## L21 Co2HfGa, (110) surface plane, top layer Co2HfGa, then Co2HfGa
r2SCAN meta-GGA results
surface energy: 2.2 J/m²

## lanthanum phosphide LaP2 (space group Cc), (010) surface plane, top layer P, then La
r2SCAN meta-GGA results
surface energy: 1.0 J/m²

## intermetallic Sr3Zn3Al (space group C2/m), (20-1) surface plane, top layer Sr, then 2 Sr
r2SCAN meta-GGA results
surface energy: 0.4 J/m²

## europium germanide EuGe2 (space group Cmmm), (110) surface plane, top layer Ge, then Eu
r2SCAN meta-GGA results
surface energy: 0.8 J/m²

## Gd2BiO2 (space group I4/mmm), (101) surface, ending in half a plane of Bi over O
r2SCAN meta-GGA results
surface energy: 0.8 J/m²

## K3La(AsO4)2 (space group P2_1), (100) surface plane, top layer K, then O
r2SCAN meta-GGA results
surface energy: 0.4 J/m²

## intermetallic Ni2ZrSn (space group Fm-3m), (110) surface plane, top layer Ni2ZrSn, then Ni2ZrSn
r2SCAN meta-GGA results
surface energy: 1.6 J/m²

## tetragonal spinel LiZnNbO4 (space group P4322), (100) surface, ending in half a plane of Li over 2 O
r2SCAN meta-GGA results
surface energy: 0.8 J/m²

## Ba4CaS5 (space group R-3m), (10-14) surface, ending in S over Ba, S and Ba
r²SCAN+rVV10 results
surface energy: 0.7 J/m²

## Tb4N2Se3 (space group C2/m), (001) surface plane, top layer half a plane of Se, then Tb
r2SCAN meta-GGA results
surface energy: 0.8 J/m²

## BaMnS2 (space group Cmcm), (130) surface, ending in Mn over BaS
r²SCAN+rVV10 results
surface energy: 0.7 J/m²

## intermetallic CaMg2Ga (space group Cmcm), (100) surface plane, top layer CaMg2Ga, then CaMg2Ga
r2SCAN meta-GGA results
surface energy: 0.9 J/m²

## SrRh2(P2O7)2 (space group P-1), (010) surface plane, top layer half a plane of SrRh, then O
r2SCAN meta-GGA results
surface energy: 1.2 J/m²

## La2(SO4)3 (space group C2/c), (100) surface, ending in half a plane of O over S
r2SCAN meta-GGA results
surface energy: 0.6 J/m²

## Ca3C3Cl2 (space group Cmcm), (100) surface plane, top layer Ca3C3Cl2, then Ca3C3Cl2
r2SCAN meta-GGA results
surface energy: 0.9 J/m²

## glaserite K1.5Na0.5SO4, (10-10) surface plane, top layer half a plane of KNa, then 2 O
r2SCAN meta-GGA results
surface energy: 0.4 J/m²